DFT results

[vdW-DF2] N2H4 on O-precovered Ir(111) (quarter monolayer, fcc hollows, 2×2 periodicity), coverage 0.98 × 10¹⁴ cm⁻², molecular state: shortest adsorbate–surface N–Ir distance = 2.23 Å